Simulation summary

Formula	System	Theory	Kinetic energy distribution (KED) fraction for the S atom in the defect	Fraction of the mode's kinetic energy on a Mn atom 2.31 Å from the defect's S atom	Fraction of the mode's kinetic energy on a Ga atom 2.24 Å from the defect's S atom	Mode KE fraction on one Ga at 2.23 Å from defect S (higher of 2 values)	Kinetic energy fraction of the mode localized on the smaller contributor of the 2 Ga neighbors at 2.23 Å from the defect S	Angle of the mode eigenvector to the crystallographic c axis at the defect's sulfur atom [deg]
GaN	pair made of S on the N site and Mn on the Ga site, charge 0, Cs symmetry, local vibrational mode: the 3rd highest of 3, mainly a stretch of Mn-S, in a phonon gap	DFT (r2SCAN)	0.72	0.14	0.05	0.03	0.03	64